Calculated properties

Within PW91, tetragonal ordered Hg0.5Zn0.5Te in P-4m2, tetragonal (remark: doubtful: the gap is so narrow that the bands may be crossed or inverted) is found to have a calculated direct band gap of 0.127 eV.
tetragonal Co1 Ni1 Si4 in P4/mmm, tetragonal was studied in optB88-vdW, where its formation energy from the elements equals -0.34 eV/atom.
tetragonal Li3 Nb1 O8 in I-42m, tetragonal was studied in GGA-PBEsol, where its compression modulus equals 56 GPa.
monoclinic Al1 Ga5 P6 in Cm, monoclinic (uniaxial ε_[010] = -3%, ε_⊥ = 0) was studied in GGA-PBE (remark: doubtful), where its effective mass of electrons equals 0.35 m_0.
Within r²SCAN, tetragonal ordered Hf0.75Zr0.25O2 in P-42m, tetragonal is found to have a calculated E_gap of 4.98 eV.
Within LDA, Hf4ZrSe10 in P-3m1 (remark: doubtful: the gap is so narrow that the bands may be crossed or inverted) is found to have a calculated direct band gap of 0.939 eV.
Within GGA-PBEsol, trigonal Ag2 Au3 Cd3 Pd4 in P-3m1, trigonal is found to have a mean density of states in a window of roughly ±0.4 eV centred on E_F of 0.329 states/eV per atom.
W3Ti2Si4 in C2/m was studied in r²SCAN, where its mean atomic volume equals 14.5 A^3/atom.
cubic Al1 H1 O2 in Pa-3, cubic (uniaxially strained by +2.4% along [001]) was studied in HSE06@PBE, where its calculated direct band gap equals 7.171 eV.
hexagonal vanadium mononitride in P63/mmc, hexagonal (with the lattice vectors of MoN) was studied in GGA-PBEsol, where its mean NN distance equals 2.160 Å and its avg. NN distance at the V site (6 neighbors) equals 2.160 Å.
Y4Sb2Se3 in P-43m was studied in r²SCAN, where its calculated E_gap equals 0.21 eV.
Within GGA-PBE, orthorhombic ordered Ge0.5Si0.5O2 in Cmmm, orthorhombic (uniaxially strained by +1% along [100]) is found to have a total energy per atom referenced to zero strain of 1.049 meV/atom and an applied uniaxial stress (σ > 0 for tension) of 4.232 GPa.
Within GLLB-SC, cubic Ba1 Bi1 Li1 O6 Ti1 in F-43m, cubic (at 12 GPa) (remark: doubtful) is found to have a hole eff. mass (directional harmonic avg.) of 1.667 m_0.
rhombohedral copper antimony ditelluride in R3m, rhombohedral was studied in AM05, where its mean density of states in a window of roughly ±0.2 eV centred on E_F equals 0.426 states/eV per atom and its Fermi-surface average of v_F equals 3.963 10⁵ m/s.
monoclinic Ge2 O6 Sn1 in C2, monoclinic was studied in GGA-PBEsol, where its mean atomic volume equals 14.7 A^3/atom.
Within GGA-PBE, VMoTe4 in P-6m2 is found to have a magnetic moment per atom of 0.16 μ_B/atom.